First-principles data

RPBE//r2SCAN+rVV10 predicts that the ligand transfer F* + GaCl3 → Cl* + GaFCl2, which hands Cl to a top Al atom (originally bonded to 5 F) on α-AlF3(01-12) at the pentacoordinated surface site (A = 1.92 nm² per surface cell) (remark: r2SCAN+rVV10 missed its lab check on barriers; no saddle was found; the ligand ends on another atom) has an activation energy E_a, referenced to the adsorbed state of 0.87 eV.

rev-vdW-DF2 predicts that Ru(CO)2 on the Ru/Si-terminated CsCl-type RuSi(110) surface (remark: this method missed its lab check) has a formation energy referenced to solid Ru and gas-phase CH4, H2O and H2 of 3.13 eV.

HSE06 on r2SCAN geometries gives an O atom (bonded to 1 In, 1 Ga and 1 Zn; 3.90 Å from the defect) at interstitial H (charge +1; as a hydroxyl; nearest metals Zn at 2.5 Å, Ga at 2.5 Å, In at 2.6 Å, Zn at 2.6 Å and In at 2.9 Å) in glassy InGaZnO4 (remark: such values missed their lab check; a learned potential made the glass; includes a lasting rearrangement of the glass; the sign means little, as η is near 1) a C_Q (e²qQ/h) of ¹⁷O of 3.82 MHz.

r²SCAN gives an O atom (bonded to 4 Zn; 3.30 Å from the defect) at an O vacancy (charge +2; the missing O was bonded to 2 In and 2 Zn; nearest metals In at 2.5 Å, Zn at 2.6 Å, Zn at 2.6 Å, Zn at 2.6 Å and In at 2.7 Å) in amorphous mixed oxide of indium, gallium and zinc in the atomic proportions 5:1:6 (remark: not checked against measurements; a learned potential made the glass; without the cell's charged background, about 0.2 eV higher per unit of positive charge; with the core hole its sign may differ) an O 1s binding energy shift in the initial-state approximation, relative to the O mean in the pristine film of 0.36 eV and an initial-state ΔBE(O 1s) vs. the same atom without the defect of 0.27 eV.

HSE predicts that a substitutional chlorine impurity (Cl_O) in amorphous Ga2O3 (at the oxygen site whose three bonds to gallium measured 1.90, 1.90 and 1.98 Å before defect formation) (remark: a learned potential made the glass; not checked against measurements; one site in one model) has a (+/-) defect level below the bottom of the conduction band of -0.23 eV.

r2SCAN ΔSCF on r2SCAN+rVV10 geometries gives a Sb atom (bonded to 3 Si) of gaseous tris(trimethylsilyl)antimony (Sb(SiMe3)3) (in the isolated-molecule limit) (remark: its lab check passed, but lacked some of these elements; its calibration, in a metal, may not carry over) a Sb 3d5/2 core ionization energy (vacuum-level reference, calibrated using one measured peak) of 532.95 eV.

transition-state theory on optB88-vdW//r2SCAN+rVV10 (no better than guessing on published processes) predicts that the initial uptake of tetrakis(dimethylamido)hafnium after the inhibitor (dimethylamino)trimethylsilane (100 Pa; a layer with a one-molecule gap in each cell wherever it stays) on bare W(110) versus amorphous Si3N4 with 4.3 F and 4.3 NH per nm² (precursor at 10 Pa) (remark: r2SCAN+rVV10 missed its lab check on sticking probabilities; first steps on ideal surfaces, not a film's selectivity; one patch of a glass that a learned potential made; the limits are for a further step that takes 1 s or no time; the slab has a lower form; this approach missed its lab check on selectivity; uptake on W(110) may be too high) has a lower limit of log10 of the uptake rate on W(110) over that on fluorinated Si3N4 (250 °C) of 0.1, a lower limit of log10 of the uptake rate on W(110) over that on fluorinated Si3N4 (350 °C) of 1.1, a upper limit of log10 of the uptake rate on W(110) over that on fluorinated Si3N4 (250 °C) of 1.9 and a upper limit of log10 of the uptake rate on W(110) over that on fluorinated Si3N4 (350 °C) of 3.2.

PBE0-D3(BJ) gives gaseous Ga(dmamp)3 (dmamp: 1-dimethylamino-2-methyl-2-propoxo) a dipole moment μ of 1.08 D, a HOMO eigenvalue of -5.83 eV, a theoretical frontier orbital energy gap of 5.60 eV, a zero-point energy (ZPE) of 1581.1 kJ mol⁻¹, a S°_298 of 794 J/(mol K) and a calculated harmonic wavenumber of the strongest IR absorption band of 3013 cm-1.